Calculated properties

According to r2SCAN meta-GGA, CsTl3Cd2Ti2O8 [P-4] (remark: doubtful: the cell and its end members may not have kept one structure) has an E_mix (ref. Cs2CdTiO4 and Tl2CdTiO4, both I-4) of 1.364 meV atom⁻¹.